{"compound": "bare amorphous HfO2", "system": "recoil ejection of O from the surface, one trajectory with 11.48 eV imparted along the outward normal to O lying 2.20 Å below the uppermost atom and held to the surface by 4 O-Hf bonds, 1.19 nm² surface cell at 0 K", "method": "r2SCAN molecular dynamics", "remark": "a learned potential made the glass", "rise of the O (at 4.64 fs) [Å]": 0.54, "rise of the O (at 9.56 fs) [Å]": 1.07, "rise of the O (at 14.14 fs) [Å]": 1.52, "rise of the O (at 20.7 fs) [Å]": 2.05, "rise of the O (at 28.84 fs) [Å]": 2.58, "rise of the O (at 36.77 fs) [Å]": 3.02}
{"compound": "hydroxylated α-quartz SiO2(10-10) with 7.6 vicinal Si–OH per nm²", "system": "band of the rock of CH3 bonded to Si (the highest in wavenumber of 3 such; 3 modes per cell) at the reacting site after the step O-H* + SiMe3(NMe2) → O-SiMe3* + HNMe2, 1.3 nm² per periodic cell", "method": "HSE06-D3(BJ)", "remark": "not checked against measurements; the product may have lower forms", "infrared intensity (per cell, field normal to the surface) [km/mol]": 78}